Computed values

According to HSE06@PBE, the (0001) face of α-gallium oxide (space group R-3c) (slab thickness = 9.0 Å) has an E_vac − E_CBM of 3.5 eV. In experiments on Ga2O3 (C2/m), the electron affinity is 4 eV (approximate).
At the PBEsol level, Ti on the Au site in A15 Ta3Au (1 of 8 replaced) shows a DOS within ~0.4 eV of EF of 1.025 states/eV per atom.
According to r2SCAN+rVV10, a neutral Zr monovacancy in tetragonal ZrCoPt2 (space group P4/mmm) (supercell size: 32 atoms) has a DOS within ~0.4 eV of EF of 0.434 states/eV per atom, a near-EF spin polarization of -62.55 %, a cell spin magnetic moment of 10.63 Bohr magnetons and a maximum spin magnetic moment on a single atom of 1.788 Bohr magnetons.
According to rev-vdW-DF2, the (010) surface of NbPtGe (space group Pnma) (9.8 Å film) has a work function Φ of 4.7 eV.
At the HSE06 level, Cu2ZnSiSe2Te2 (space group Fmm2) shows a lattice parameter a of 8.090 Å, a unit-cell parameter b of 8.257 Å, a lattice parameter c of 11.55 Å, a volumetric mass density of 5.457 g/cm3, an avg. NN distance rNN of 2.429 Å and an avg. distance from Cu to its 4 NNs of 2.503 Å.
At the HSE06 level, trigonal Pt2AgS3 (space group P-3m1) shows a V/N of 19 Å³ per atom.
According to PBEsol, orthorhombic ZrNb2C3 (space group Immm) has a DOS within ~0.4 eV of EF of 0.316 states/eV per atom.
At the r2SCAN level, Cu on the Pd site (site 2 of 2) in tetragonal VPd3Au12 (space group P4/mmm) (1 of 6 replaced) shows a lattice parameter a of 4.043 Å, a lattice parameter c of 16.43 Å, an average distance from the impurity site to the 12 nearest atoms of 2.857 Å and a change in average atomic volume of -0.436 %.
According to r2SCAN, the (100) face of tetragonal rubidium uranate (Rb2UO4) (space group I4/mmm) (slab thickness = 10.8 Å) has an ionization potential (IP) of 3.5 eV.
According to PBEsol, a (0001)-oriented film of germanium nitride (Ge3N4) (≈8-Å-thick layer) has an ionization potential (IP) of 6.0 eV.
According to WC, Cd3HgSe4 (space group Amm2) has a formation energy of -0.4 eV atom⁻¹.
According to HISS, monoclinic Co2Au10In3Sn (space group Cm) has a calculated band gap of 0.0 eV.
According to AM05, a neutral P-on-B antisite in wurtzite boron phosphide (space group P6_3mc) (36-atom supercell, B-rich conditions) (remark: doubtful: it includes the strain energy of another functional's geometry) has a ΔEf of 4.3 eV.
According to DD-r2SCANH, a neutral Hg monovacancy in rhombohedral NiHgF6 (space group R-3) (supercell size: 32 atoms) has a calculated max. energy gap near EF of 2.277 eV, a calculated energy gap between occupied and unoccupied states of 0.000 eV, a cell spin magnetic moment of 2 Bohr magnetons and a maximum spin magnetic moment on a single atom of 0.267 Bohr magnetons.
At the r2SCAN level, the (0001) face of rhombohedral Cr3N2 (space group R-3c) (slab thickness = 7.1 Å) shows a DOS within ~0.2 eV of EF of 0.909 states/eV per atom.
According to r2SCAN+SOC, substitutional Zn in cubic niobium (Nb) (space group Im-3m) (1 of 32 replaced) has a DOS within ~0.4 eV of EF of 1.288 states/eV per atom.